1. MnAu2Al [Pmmm]: HISS density of states N(E) averaged over approximately E_F ± 0.4 eV 0.244 states/eV per atom, largest local spin magnetic moment μ_spin 4.454 μ_B
2. Co2AgNi [P4/mmm]: SOGGA11 density of states N(E) averaged over approximately E_F ± 0.2 eV 1.643 states/eV per atom, spin polarization near E_F -79.61 %, largest local spin magnetic moment μ_spin 1.786 μ_B, magneto-crystalline anisotropy energy per atom (positive values indicate an easy axis) 0.125 meV/atom, MCA energy density (+ easy axis, − easy plane) 1.512 MJ/m³, local orbital moment on the most magnetic species 0.127 μ_B
3. C3H5F5NNb [Pna21]: HSE06+D3(BJ) formation energy from the elements -1.32 eV atom⁻¹
4. TaSi5CGe5 [P3m1]: PET-OMAD-S (machine-learned potential) softest optical mode frequency at q = 0 (negative if unstable) 23.75 cm^-1
5. AgInSe2 [P3m1]: WC average v_F 2.872 10⁵ m/s
6. Cs4Ag2AsBi [Amm2]: MACE-MPA-0+D3(BJ) (machine-learned potential) formation energy from the elements -0.30 eV atom⁻¹
7. Pb3CdTe4 [P-43m]: MVS effective mass of electrons 0.29 m0
8. KAlO2 [Pbca]: hybrid DFT (HSE06) computed energy gap 5.87 eV
9. VP [I41md]: PET-OMAD-S (machine-learned potential) incompressibility 183 GPa
10. HfZrTi2Se8, sheet, -0.5% uniaxial strain in its plane, at right angles to a shortest lattice vector: DFT (PBEsol) workfunction 5.32 eV
11. Ti8Mn3Ag [P4/mmm]: PET-OMat-S (machine-learned potential) average volume per atom 15.3 Å3/atom
12. Pd2Au3NiIn3 [P-62m], pressure: 5 GPa: DFT (PBEsol) density of states N(E) averaged over approximately E_F ± 0.2 eV 0.380 states/eV per atom
13. Zn6S3Se2Te [R3m], sheared by +3% between the [0001] and [1-100] axes: Stillinger-Weber (force field) total energy per atom referenced to zero strain 1.828 meV/atom, stress in shear 0.878 GPa
14. Zr4S5Se2Te [P3m1]: r2SCAN+D3(BJ) density of states N(E) averaged over approximately E_F ± 0.4 eV 0.393 states/eV per atom
15. GaIn4As2Sb3 [I-4m2], uniaxial strain ε = +1% along [100]: DFT (r2SCAN) cell parameter along the c axis 31.16 angstrom, density ρ 5.536 g/cm3, mean nearest-neighbour distance 2.708 angstrom, min. Ga–1NN distance 2.560 angstrom, maximum distance from Ga to its first-shell neighbors 2.572 angstrom, strain averaged over the two transverse directions -0.288 %
16. SrCaY4O8 [F-43m], -0.8% biaxial strain in the (001) plane: DFT (PBEsol) (remark: doubtful) hole effective mass m_h* harmonically averaged over directions 1.524 m0
17. Ru3NiAl6 [Amm2]: hybrid DFT (HSE06) density of states N(E) averaged over approximately E_F ± 0.2 eV 0.247 states/eV per atom
18. RuNi5 [Cmmm]: PET-OMat-S (machine-learned potential) softest optical mode frequency at q = 0 (negative if unstable) 164.8 cm^-1
19. HfSiGe2O8 [P-1], ordered, space group P-1, 67% unlike pairs: hybrid DFT (HSE06) average volume per atom 9.6 Å3/atom
20. Zr3Pd3Al2Ga [Ama2]: OFR2 (remark: doubtful: it includes the strain energy of another functional's geometry) configurational energy relative to the ordered Amm2 structure containing 33% unlike pairs 2.235 meV/atom
21. Co4ZnGaN2 [P-6m2]: PET-OMat-S (machine-learned potential) average volume per atom 10.4 Å3/atom
22. PtCuNi [P3m1]: hybrid DFT (HSE06) (remark: doubtful) net magnetization 0.43 Bohr magnetons per atom
23. Ag12Ga3Sn [P4/mmm]: DFT (PBEsol) average volume per atom 16.9 Å3/atom
24. FeB-type HfSi [Pnma]: DFT (LDA) density of states N(E) averaged over approximately E_F ± 0.2 eV 0.224 states/eV per atom
25. RaCr2Bi2 [I4/mmm], (110) in-plane biaxial strain of +1%: DFT (r2SCAN) net magnetization 0.00 Bohr magnetons per atom
26. Na2PbI4 [Imma], ordered, space group Imma, 46% unlike pairs: B1WC computed energy gap 3.20 eV
27. Pb3Sn2HgTe6 [C2/m]: DFT (PBEsol) average distance from the Te site to its 6 nearest neighbors 3.159 angstrom
28. Zr4CoPdP2 [Pm]: hybrid DFT (HSE06) computed energy gap 0.00 eV
29. LiZrRhPb [F-43m]: DFT (r2SCAN) Hill-averaged Poisson ratio 0.301, longitudinal sound velocity v_l (polycrystalline) 4.531 km/s, S-wave velocity of the polycrystalline material 2.418 km/s, Debye temperature Θ_D from the average sound velocity 310.6 K
30. Fe2CoNi [I4/mmm]: PET-OMat-S (machine-learned potential) formation energy from the elements -0.01 eV atom⁻¹
31. 5H-BaCrO3: DFT (r2SCAN) (remark: not the ground state) formation energy from the elements -2.62 eV atom⁻¹
32. MnPt3Se8 [C2/m]: r2SCAN+rVV10 density of states N(E) averaged over approximately E_F ± 0.4 eV 0.219 states/eV per atom, spin polarization near E_F 37.11 %, largest local spin magnetic moment μ_spin 3.541 μ_B